{"compound": "Zr8MnNi", "space_group": "C2/m, No. 12", "system": "SL with (m, n) = (2, 2)", "method": "MACE-MPA-0 (machine-learned potential)", "atomic volume [Å³/atom]": 20.5}
{"compound": "BaGaSb", "space_group": "P3m1, No. 156", "method": "SevenNet-0+D3(BJ) (machine-learned potential)", "remark": "doubtful: it relaxed to a cell whose proportions differ from the given one's by over 8%", "G_Hill [GPa]": 8.20, "Hill-averaged Young's modulus [GPa]": 22.78, "elastic tensor component C11 [GPa]": 47.96, "elastic tensor component C12 [GPa]": 33.42, "elastic tensor component C13 [GPa]": 28.80, "elastic tensor component C33 [GPa]": 35.59}
{"compound": "CuAgC4N6", "space_group": "C2/m", "system": "1 + 1 superlattice", "method": "r2SCAN+D3(BJ)", "remark": "doubtful", "hole effective mass (harmonic mean over directions) [m_e]": 6.017}
{"compound": "CaRu2Ni3", "space_group": "P6/mmm", "method": "DFT (LDA)", "density of electronic states g(E) within roughly 0.4 eV on either side of the Fermi level [states/eV per atom]": 1.643, "DOS spin polarization near EF [%]": -12.33, "maximum site-projected spin moment [μ_B]": 0.320}
{"compound": "Cs2BiSbS4", "space_group": "R3m", "system": "2 + 2 superlattice", "method": "DFT-r2SCAN", "formation enthalpy [eV atom⁻¹]": -0.83}
{"compound": "NbRu3", "space_group": "P6_3/mmc, No. 194", "method": "DFT-HSE06", "calculated energy gap [eV]": 0.00, "measured": "NbRu3 (phase not stated): band gap 0 eV (a metal, no gap)"}
{"compound": "CsRbZn2P2", "space_group": "P-3m1, No. 164", "method": "PET-OMat-S (machine-learned potential)", "formation enthalpy [eV atom⁻¹]": -0.42}
{"compound": "NbAg", "space_group": "Cmme, No. 67", "method": "DFT-PBEsol", "atomic volume [Å³/atom]": 17.0}
{"compound": "Li2Lu2Pd2SiGe", "space_group": "R3m, No. 160", "system": "SL with (m, n) = (1, 1)", "method": "DFT-r2SCAN", "formation enthalpy [eV atom⁻¹]": -0.75}
{"compound": "TiAuGeSi", "space_group": "P4/nmm", "method": "DFT (LDA)", "remark": "doubtful", "index of refraction at 589 nm": 3.152, "extinction coefficient at 589 nm": 3.970}
{"compound": "FeCoNi2", "space_group": "P4/mmm, No. 123", "method": "MACE-MPA-0 (machine-learned potential)", "G_Hill [GPa]": 97.97, "Hill-averaged Young's modulus [GPa]": 252.5, "elastic tensor component C11 [GPa]": 276.4, "elastic tensor component C12 [GPa]": 173.0, "elastic tensor component C13 [GPa]": 147.1, "elastic tensor component C33 [GPa]": 302.9}
{"compound": "ZrCrV4C2", "space_group": "C2/m", "system": "2 + 2 superlattice", "method": "DFT-PBEsol", "calculated energy gap [eV]": 0.00}
{"compound": "TaCoMo", "space_group": "P-4m2, No. 115", "system": "SL with (m, n) = (2, 2)", "method": "DFT-HSE06", "density of electronic states g(E) within roughly 0.4 eV on either side of the Fermi level [states/eV per atom]": 0.732}
{"compound": "PtCo3", "space_group": "Pm-3m", "method": "DFT-r2SCAN", "remark": "doubtful: it includes the strain energy of another functional's geometry", "formation enthalpy [eV atom⁻¹]": -0.09}
{"compound": "ZrTiPd4", "space_group": "Cmmm", "method": "vdW-DF-cx", "density of electronic states g(E) within roughly 0.4 eV on either side of the Fermi level [states/eV per atom]": 0.620}
{"compound": "K2Na2PoTe", "space_group": "P4mm, No. 99", "system": "SL with (m, n) = (1, 1)", "method": "DFT-PBEsol", "formation enthalpy [eV atom⁻¹]": -0.91}
{"compound": "ScAgCuIn", "space_group": "F-43m, No. 216", "method": "DFT-PBEsol", "bulk modulus [GPa]": 105}
{"compound": "GeInBiSe", "space_group": "P3m1, No. 156", "method": "r2SCAN+D3(BJ)", "formation enthalpy [eV atom⁻¹]": -0.25}
{"compound": "MnIr2Co", "space_group": "P4/mmm, No. 123", "method": "PBEsol+DMFT", "largest long-lived d-shell local moment in the paramagnetic state [μ_B]": 2.089, "maximum equal-time d-shell moment [μ_B]": 2.769}
{"compound": "FeCoC", "space_group": "P2_12_12, No. 18", "system": "SL with (m, n) = (2, 2)", "method": "DFT-HSE06", "remark": "doubtful: the cell isn't fully relaxed", "calculated energy gap [eV]": 0.00}
{"compound": "ScPtPdZn", "space_group": "I-4m2, No. 119", "method": "BEEF-vdW", "density of electronic states g(E) within roughly 0.4 eV on either side of the Fermi level [states/eV per atom]": 0.462}
{"compound": "YbPtPb2", "space_group": "P4/mmm, No. 123", "method": "DFT-r2SCAN", "mean nearest-neighbour distance [angstrom]": 3.200, "mean bond length at the Pb site for 12-fold coordination [angstrom]": 3.202}
{"compound": "Pt2Cu3Au3", "space_group": "P2/m, No. 10", "system": "SL with (m, n) = (1, 1)", "method": "EAM (force field)", "bulk modulus [GPa]": 164}
{"compound": "Ta2Mo3W3", "space_group": "Pmmn, No. 59", "system": "SL with (m, n) = (2, 2)", "method": "OFR2", "density of electronic states g(E) within roughly 0.4 eV on either side of the Fermi level [states/eV per atom]": 0.445}
{"compound": "TaNbN2", "space_group": "Pmm2, No. 25", "system": "SL with (m, n) = (1, 1)", "method": "DFT-HSE06", "calculated energy gap [eV]": 0.00}
{"compound": "Cu2AlInBr8", "space_group": "C2", "system": "2 + 2 superlattice", "method": "DSH", "calculated energy gap [eV]": 5.05}
{"compound": "Sr2Au", "space_group": "Fm-3m, No. 225", "method": "DFT-PBEsol", "atomic volume [Å³/atom]": 35.9}
{"compound": "Y2Co3RuGe4", "space_group": "P-4m2, No. 115", "method": "DFT-PBEsol", "density of electronic states g(E) within roughly 0.4 eV on either side of the Fermi level [states/eV per atom]": 0.633, "DOS spin polarization near EF [%]": 9.84, "maximum site-projected spin moment [μ_B]": 0.358}
{"compound": "Cr2Ir2CoNi", "space_group": "Pm", "system": "1 + 1 superlattice", "method": "DFT-r2SCAN", "mean bond length at the Ni site for 12-fold coordination [angstrom]": 2.557, "mean bond length at the Co site for 12-fold coordination [angstrom]": 2.556}
{"compound": "L12 Pt3Ga", "method": "DFT-PBEsol", "density of electronic states g(E) within roughly 0.4 eV on either side of the Fermi level [states/eV per atom]": 0.573}
{"compound": "PbSeS", "space_group": "P4/mbm, No. 127", "system": "SL with (m, n) = (1, 1)", "method": "DFT-HSE06", "calculated energy gap [eV]": 0.35}
{"compound": "Al4Se3STe2", "space_group": "Cm, No. 8", "method": "DFT-HSE06", "mean bond length at the Al site for 4-fold coordination [angstrom]": 2.442}